Computed values

We ran r2SCAN+U on Zn3Fe2O6 [R3m, no. 160] and found that its maximum local magnetic moment is 4.06 μ_B, its saturation magnetisation μ_0M_s is 0.00 T and its energy of the lowest non-ferromagnetic order relative to the ferromagnetic state is -140 meV per magnetic atom. We ran r2SCAN on U4Ir7Si6 [Im-3m, no. 229] and found that its maximum local magnetic moment is 2.01 μ_B, its saturation magnetisation μ_0M_s is 0.00 T, its abs(P(EF)) is 0.0 % and its energy of the lowest non-ferromagnetic order relative to the ferromagnetic state is -22 meV per magnetic atom. When V3O7 [C2/m, no. 12] is calculated with r2SCAN (remark: the magnetic order is undecided), the maximum local magnetic moment is 0.44 μ_B, the saturation magnetisation μ_0M_s is 0.09 T, the abs(P(EF)) is 100 % and the energy of the lowest non-ferromagnetic order relative to the ferromagnetic state is 2 meV per magnetic atom. When Cs3FeCl2F4 [P4/mmm] is calculated with r2SCAN+U+rVV10, the maximum local magnetic moment is 4.01 μ_B, the saturation magnetisation μ_0M_s is 0.00 T and the energy of the lowest non-ferromagnetic order relative to the ferromagnetic state is -102 meV per magnetic atom. We ran r2SCAN+U+rVV10 on Mn3O(OH)5 [P1] and found that its maximum local magnetic moment is 4.23 μ_B, its saturation magnetisation μ_0M_s is 0.00 T and its energy of the lowest non-ferromagnetic order relative to the ferromagnetic state is -8 meV per magnetic atom. We ran r2SCAN on RaMn2ThO6 [Pmc2_1, no. 26] and found that its maximum local magnetic moment is 3.39 μ_B, its saturation magnetisation μ_0M_s is 0.74 T, its abs(P(EF)) is 100 % and its energy of the lowest non-ferromagnetic order relative to the ferromagnetic state is 21 meV per magnetic atom. When Co3F14 [P-3] is calculated with r2SCAN, the maximum local magnetic moment is 3.12 μ_B, the saturation magnetisation μ_0M_s is 0.35 T and the energy of the lowest non-ferromagnetic order relative to the ferromagnetic state is -10 meV per magnetic atom. When Ac2MnSiO6 [Fm-3m] is calculated with r2SCAN, the maximum local magnetic moment is 4.12 μ_B, the saturation magnetisation μ_0M_s is 0.00 T and the energy of the lowest non-ferromagnetic order relative to the ferromagnetic state is -14 meV per magnetic atom. When Ca2Fe2O5 [I-42m, no. 121] is calculated with r2SCAN+U+rVV10, the maximum local magnetic moment is 3.72 μ_B, the saturation magnetisation μ_0M_s is 0.00 T and the energy of the lowest non-ferromagnetic order relative to the ferromagnetic state is -214 meV per magnetic atom. Measurements on Ca2Fe2O5 (Pnma) find an ordered moment of 4.5 μB (for Fe, 4.2 K). When Mn3O2S [C222_1, no. 20] is calculated with PBE, the maximum local magnetic moment is 3.58 μ_B, the saturation magnetisation μ_0M_s is 0.00 T and the energy of the lowest non-ferromagnetic order relative to the ferromagnetic state is -428.4 meV per magnetic atom. We ran r2SCAN+U on PbCoTc2O6 [R3, no. 146] and found that its maximum local magnetic moment is 2.62 μ_B, its saturation magnetisation μ_0M_s is 0.30 T and its energy of the lowest non-ferromagnetic order relative to the ferromagnetic state is -171 meV per magnetic atom. When KFePtF6 [F-43m, no. 216] is calculated with r2SCAN+U, the maximum local magnetic moment is 3.98 μ_B, the saturation magnetisation μ_0M_s is 0.25 T and the energy of the lowest non-ferromagnetic order relative to the ferromagnetic state is 80 meV per magnetic atom. When FeCl2 [I-42d, no. 122] is calculated with r2SCAN+U, the maximum local magnetic moment is 3.50 μ_B, the saturation magnetisation μ_0M_s is 0.00 T and the energy of the lowest non-ferromagnetic order relative to the ferromagnetic state is -26 meV per magnetic atom. In the lab, FeCl2 (hexagonal, R-3m) shows an ordered moment of 4.4 μB (for Fe, neutron diffraction). In the lab, FeCl2 (phase not stated) shows a saturation magnetisation of 0.758 T (single crystal, along c, 1.3 K, field-induced saturation of a metamagnet). When CrMnAs2 [P2_1/m, no. 11] is calculated with PBE, the maximum local magnetic moment is 2.13 μ_B, the saturation magnetisation μ_0M_s is 0.00 T, the abs(P(EF)) is 0.0 % and the energy of the lowest non-ferromagnetic order relative to the ferromagnetic state is -14 meV per magnetic atom. We ran r2SCAN on VNiP [P-62m] and found that its maximum local magnetic moment is 1.29 μ_B, its saturation magnetisation μ_0M_s is 0.53 T, its abs(P(EF)) is 30 % and its energy of the lowest non-ferromagnetic order relative to the ferromagnetic state is 11 meV per magnetic atom. When NaCoPO4 [Aem2, no. 39] is calculated with PBE, the maximum local magnetic moment is 2.32 μ_B, the saturation magnetisation μ_0M_s is 0.00 T and the energy of the lowest non-ferromagnetic order relative to the ferromagnetic state is -19 meV per magnetic atom.